Simulation summary

When Nb2AlN [No. 194] is calculated with BEEF-vdW, the calculated energy gap is 0.00 eV.
When ScBiS [No. 129] is calculated with r²SCAN, the cell volume per atom is 23.7 Å3/atom.
We ran CHGNet 0.3.0 (machine-learned potential) on Ga5As2Sb3 [No. 160] (+1.5% (0001) biaxial strain) and found that its cell volume per atom is 27.7 Å3/atom.
When Al2PAs [No. 160] is calculated with LDA, the softest optical mode frequency at q = 0 (negative if unstable) is 86.48 cm⁻¹.
We ran PET-OMAD-S (machine-learned potential) on Ge5Si10C [No. 156] (+2% biaxial strain in (0001), no Poisson relaxation) and found that its total energy per atom referenced to zero strain is 9.813 meV per atom and its average in-plane stress (tensile positive) is 3.801 GPa.
When LaAu5 [F-43m] is calculated with vdW-DF-C09, the density of states N(E) averaged over approximately EF ± 0.2 eV is 0.486 states/eV per atom, the polycrystalline shear modulus in the Voigt-Reuss-Hill approximation is 44.03 GPa, the polycrystalline Young's modulus (Hill) is 120.6 GPa, the elastic constant C11 is 207.3 GPa, the elastic constant C12 is 126.4 GPa and the elastic constant C44 is 46.60 GPa.
We ran PBEsol+D3(BJ) on TlInCl6 [No. 5] (-3.6% biaxial strain in (001), no Poisson relaxation) and found that its CBM effective mass is 0.86 m_0.
We ran GGA-PBEsol on TiTa2Al2 [No. 127] and found that its cell volume per atom is 16.5 Å3/atom.